Simulation summary

formula & symmetry & method & remark & result \\
\hline
Al$_{4}$Ru(103) surface & P-42$_{1}$c & r²SCAN & - & work function 4.21 eV \\
Ca$_{3}$IrZn$_{2}$(101) surface & Pnma & r²SCAN & - & work function 2.65 eV \\
Ba$_{8}$Bi$_{5}$S & I-4 & r²SCAN & with most of the surface rearranged & mean surface energy of the equilibrium shape 0.45 J/m²; share of the equilibrium shape on its main form of face 24 %; flatness of the equilibrium shape 1.01; elongation of the equilibrium shape 1; sphericity of the equilibrium shape 0.96; formation energy of a 5 nm particle -1.177 eV per atom \\
Ir$_{3}$RhS$_{6}$Sn$_{6}$ & R-3 & r²SCAN & - & formation energy -0.58 eV/atom \\
LaPTe$_{4}$ & P-1 & rev-vdW-DF2 & - & volume 32.9 Å³/atom \\
Cd$_{2}$Cu$_{10}$Hg$_{3}$S$_{20}$Sn$_{5}$ & C2 & HSE & - & theoretical band gap 0.82 eV \\
I$_{8}$PbSr$_{3}$ & P6$_{3}$mc & r²SCAN & - & volume 48.7 Å³/atom \\
Ba$_{2}$Mg$_{15}$Na$_{2}$(10-11) surface & R-3m & r²SCAN+rVV10 & - & surface energy 0.73 J/m2 \\